Calculated properties

Task: estimate the revPBE result for Cs2SnBr2I4 [I4/mmm].
Answer: conduction-band effective mass 0.36 m_e

Task: estimate the LDA (VWN) result for an atomically thin sheet of 2H-MoTe2 [P63/mmc] (1-layer-thick film).
Answer: conduction-band effective mass 0.53 m_e

Q: What does DFT-PBEsol give for Ge3Sn2SiN8 [Pm]?
A: The conduction-band effective mass is 0.23 m_e.

Q: What does DFT (r2SCAN) give for HfZrSnGeO8 [Pmmm]?
A: The conduction-band effective mass is 0.36 m_e.

Task: estimate the DFT-PBEsol result for Ba2SrHf2TiO9 [Cmmm].
Answer: conduction-band effective mass 0.73 m_e

Task: estimate the RPBE result for Na2Bi2S3Te [Cm].
Answer: conduction-band effective mass 0.23 m_e

Task: estimate the DFT (r2SCAN) result for CsRbPdCl6 [F-43m].
Answer: conduction-band effective mass 0.80 m_e

Q: What does DFT-PBE give for Ca2Mg4As3N [Cm]?
A: The conduction-band effective mass is 0.16 m_e.

Task: estimate the DFT (LDA) result for an atomically thin sheet of Sc2Ge2S5 [P-3m1] (1-layer-thick film).
Answer: conduction-band effective mass 0.25 m_e

Q: What does DFT-PBE give for MgSiO3 [C2/m]?
A: The conduction-band effective mass is 0.38 m_e.

Task: estimate the rev-vdW-DF2 result for Mo4SSe4Te3 [Pm].
Answer: conduction-band effective mass 0.59 m_e

Task: estimate the DFT (LDA) result for Sn8Se3S5 [Cm].
Answer: conduction-band effective mass 0.21 m_e